Computed values

According to scalar-relativistic PBE0, an isolated neutral S–Xe atom pair (lowest electronic state found, head-on collision, vs. center-of-mass energy) (remark: not checked against measurements) has a classical turning point at 1000 eV of 0.585 Å and a classical turning point at 3000 eV of 0.3925 Å.
According to scalar-relativistic r2SCAN, an isolated neutral Mg–Se atom pair (lowest electronic state found, head-on collision, vs. center-of-mass energy) (remark: not checked against measurements) has a classical turning point at 1000 eV of 0.4677 Å and a classical turning point at 3000 eV of 0.3087 Å.
At the scalar-relativistic ωB97M-V level, an isolated pair of neutral F and Os atoms (lowest electronic state found, head-on collision, by centre-of-mass energy) (remark: not checked against measurements; lacks spin-orbit coupling, which matters here) shows a classical turning point at 1 eV of 1.435 Å, a classical turning point at 3 eV of 1.388 Å, a classical turning point at 10 eV of 1.277 Å, a classical turning point at 30 eV of 1.116 Å and a classical turning point at 100 eV of 0.897 Å.
At the scalar-relativistic PBE0 level, an isolated neutral C–Pt atom pair (lowest electronic state found, head-on collision, vs. center-of-mass energy) (remark: not checked against measurements; lacks spin-orbit coupling, which matters here) shows a classical turning point at 1 eV of 1.287 Å, a classical turning point at 3 eV of 1.253 Å, a classical turning point at 10 eV of 1.167 Å, a classical turning point at 30 eV of 1.032 Å and a classical turning point at 100 eV of 0.840 Å.
According to scalar-relativistic ωB97M-V, an isolated neutral Sc–Nb atom pair (lowest electronic state found, head-on collision, vs. center-of-mass energy) (remark: not checked against measurements) has a classical turning point at 1 eV of 1.743 Å, a classical turning point at 3 eV of 1.645 Å, a classical turning point at 10 eV of 1.484 Å, a classical turning point at 30 eV of 1.288 Å, a classical turning point at 100 eV of 1.035 Å and a classical turning point at 300 eV of 0.806 Å.
At the scalar-relativistic ωB97M-V level, an isolated pair of neutral Cl and Xe atoms (lowest electronic state found, head-on collision, by centre-of-mass energy) (remark: not checked against measurements) shows a classical turning point at 1 eV of 2.319 Å, a classical turning point at 3 eV of 2.082 Å, a classical turning point at 10 eV of 1.774 Å, a classical turning point at 30 eV of 1.473 Å, a classical turning point at 100 eV of 1.156 Å and a classical turning point at 300 eV of 0.858 Å.
According to scalar-relativistic CCSD(T), an isolated neutral Na–La atom pair (lowest electronic state found, head-on collision, vs. center-of-mass energy) (remark: not checked against measurements; less sure, as one determinant describes the pair poorly) has a classical turning point at 1 eV of 2.363 Å and a classical turning point at 3 eV of 2.058 Å.
According to scalar-relativistic r2SCAN, an isolated pair of neutral Cr and Tc atoms (lowest electronic state found, head-on collision, by centre-of-mass energy) (remark: not checked against measurements; r2SCAN's free Tc atom has a configuration that isn't the lowest in CCSD(T)) has a classical turning point at 1 eV of 1.552 Å, a classical turning point at 3 eV of 1.485 Å, a classical turning point at 10 eV of 1.360 Å, a classical turning point at 30 eV of 1.202 Å and a classical turning point at 100 eV of 0.991 Å.
At the scalar-relativistic Hartree-Fock level, an isolated neutral Cs–Hg atom pair (lowest electronic state found, head-on collision, vs. center-of-mass energy) (remark: not checked against measurements) shows a classical turning point at 1 eV of 3.003 Å, a classical turning point at 3 eV of 2.528 Å, a classical turning point at 10 eV of 2.028 Å, a classical turning point at 30 eV of 1.658 Å, a classical turning point at 100 eV of 1.320 Å and a classical turning point at 300 eV of 1.054 Å.
At the scalar-relativistic PBE0 level, an isolated neutral Li–N atom pair (lowest electronic state found, head-on collision, vs. center-of-mass energy) (remark: not checked against measurements) shows a classical turning point at 1000 eV of 0.1459 Å and a classical turning point at 3000 eV of 0.0683 Å.
According to scalar-relativistic r2SCAN, an isolated neutral Kr–Ba atom pair (lowest electronic state found, head-on collision, vs. center-of-mass energy) (remark: not checked against measurements) has a classical turning point at 1 eV of 2.680 Å, a classical turning point at 3 eV of 2.352 Å, a classical turning point at 10 eV of 1.988 Å, a classical turning point at 30 eV of 1.648 Å, a classical turning point at 100 eV of 1.275 Å and a classical turning point at 300 eV of 0.963 Å.
According to scalar-relativistic LDA, an isolated neutral Sn–Lu atom pair (lowest electronic state found, head-on collision, vs. center-of-mass energy) (remark: not checked against measurements) has a classical turning point at 1000 eV of 0.730 Å and a classical turning point at 3000 eV of 0.538 Å.
According to scalar-relativistic PBE0, an isolated neutral Te–Xe atom pair (lowest electronic state found, head-on collision, vs. center-of-mass energy) (remark: not checked against measurements) has a classical turning point at 1 eV of 2.584 Å, a classical turning point at 3 eV of 2.257 Å, a classical turning point at 10 eV of 1.951 Å, a classical turning point at 30 eV of 1.658 Å, a classical turning point at 100 eV of 1.318 Å and a classical turning point at 300 eV of 1.026 Å.
According to scalar-relativistic MP2, an isolated pair of neutral Al and V atoms (lowest electronic state found, head-on collision, by centre-of-mass energy) (remark: not checked against measurements) has a classical turning point at 1000 eV of 0.4298 Å and a classical turning point at 3000 eV of 0.2787 Å.
At the scalar-relativistic LDA level, an isolated neutral W–Au atom pair (lowest electronic state found, head-on collision, vs. center-of-mass energy) (remark: not checked against measurements) shows a classical turning point at 1000 eV of 0.772 Å and a classical turning point at 3000 eV of 0.585 Å.
At the scalar-relativistic Hartree-Fock level, an isolated pair of neutral Mn and W atoms (lowest electronic state found, head-on collision, by centre-of-mass energy) (remark: not checked against measurements; lacks spin-orbit coupling, which matters here) shows a classical turning point at 10 eV of 1.653 Å, a classical turning point at 30 eV of 1.330 Å and a classical turning point at 100 eV of 1.055 Å.
According to scalar-relativistic MP2, an isolated neutral B–La atom pair (lowest electronic state found, head-on collision, vs. center-of-mass energy) (remark: not checked against measurements) has a classical turning point at 1 eV of 1.609 Å, a classical turning point at 3 eV of 1.522 Å, a classical turning point at 10 eV of 1.343 Å, a classical turning point at 30 eV of 1.131 Å, a classical turning point at 100 eV of 0.868 Å and a classical turning point at 300 eV of 0.628 Å.
At the scalar-relativistic MP2 level, an isolated neutral Ar–Hg atom pair (lowest electronic state found, head-on collision, vs. center-of-mass energy) (remark: not checked against measurements) shows a classical turning point at 1000 eV of 0.625 Å.
At the scalar-relativistic LDA level, an isolated neutral Zr–Ta atom pair (lowest electronic state found, head-on collision, vs. center-of-mass energy) (remark: not checked against measurements; lacks spin-orbit coupling, which matters here) shows a classical turning point at 1 eV of 1.684 Å, a classical turning point at 3 eV of 1.643 Å, a classical turning point at 10 eV of 1.537 Å, a classical turning point at 30 eV of 1.378 Å and a classical turning point at 100 eV of 1.152 Å.
At the scalar-relativistic r2SCAN level, an isolated neutral Cr–Pt atom pair (lowest electronic state found, head-on collision, vs. center-of-mass energy) (remark: not checked against measurements) shows a classical turning point at 300 eV of 0.857 Å, a classical turning point at 1000 eV of 0.643 Å and a classical turning point at 3000 eV of 0.4632 Å.
At the scalar-relativistic PBE0 level, an isolated neutral C–Kr atom pair (lowest electronic state found, head-on collision, vs. center-of-mass energy) (remark: not checked against measurements) shows a classical turning point at 1 eV of 1.794 Å, a classical turning point at 3 eV of 1.571 Å, a classical turning point at 10 eV of 1.313 Å, a classical turning point at 30 eV of 1.082 Å, a classical turning point at 100 eV of 0.829 Å and a classical turning point at 300 eV of 0.592 Å.
According to scalar-relativistic LDA, an isolated neutral Zn–Pd atom pair (lowest electronic state found, head-on collision, vs. center-of-mass energy) (remark: not checked against measurements) has a classical turning point at 1 eV of 1.788 Å, a classical turning point at 3 eV of 1.698 Å, a classical turning point at 10 eV of 1.533 Å, a classical turning point at 30 eV of 1.330 Å, a classical turning point at 100 eV of 1.079 Å and a classical turning point at 300 eV of 0.842 Å.
According to scalar-relativistic PBE0, an isolated pair of neutral Mo and Re atoms (lowest electronic state found, head-on collision, by centre-of-mass energy) (remark: not checked against measurements) has a classical turning point at 300 eV of 0.941 Å, a classical turning point at 1000 eV of 0.714 Å and a classical turning point at 3000 eV of 0.525 Å.
According to scalar-relativistic ωB97M-V, an isolated neutral Si–In atom pair (lowest electronic state found, head-on collision, vs. center-of-mass energy) (remark: not checked against measurements) has a classical turning point at 1000 eV of 0.544 Å and a classical turning point at 3000 eV of 0.3691 Å.